Computed values

Within TASK on r²SCAN+rVV10 geometries, Cl-doped 2H-WSe2 (P63/mmc) with 2.08% of Se sites substituted (6.7×10²⁰ cm⁻³) (bulk layered crystal, periodic array of neutral dopants, at the undoped r2SCAN+rVV10 lattice, no spin-orbit coupling) (remark: not checked against measurements) is found to have a Cl character of the CBM of 1.3 % and a conduction-band-edge spin splitting ΔE_c (minority − majority) of 0.013 eV.